Calculated properties

| Compound | Space group | System | Functional | Remark | Result |
|---|---|---|---|---|---|
| TiZr2N | P63/mmc, #194 | - | r²SCAN | - | volume per atom 16.8 Å³ per atom |
| VZrC | R3m, #160 | - | SevenNet-l3i5 (machine-learned potential) | - | minimum optical phonon frequency ω_min at the Γ point (imaginary modes negative) 179.4 cm-1 |
| GaInN2 | P-4m2, #115 | +2% biaxial strain in the (110) plane, other dimensions held | GFN1-xTB (tight binding) | - | elastic strain energy 6.843 meV per atom; average in-plane stress (tensile positive) 3.541 GPa |
| calcite-type GaBO3 | - | - | r²SCAN | doubtful | hole effective mass (harmonic mean over directions) 1.389 m0 |
| InScN2 | P3m1, #156 | - | PBE | doubtful | hole effective mass (harmonic mean over directions) 0.555 m0 |
| AlIn3N4 | R-3m, #166 | - | PBEsol | - | volume per atom 11.5 Å³ per atom |
| RhS2 | P42/mnm, #136 | - | PET-OMAD-S (machine-learned potential) | - | minimum optical phonon frequency ω_min at the Γ point (imaginary modes negative) -105.4 cm-1 |
| WTaZr2N2 | P4mm, #99 | - | PET-OMat-S (machine-learned potential) | - | volume per atom 14.7 Å³ per atom |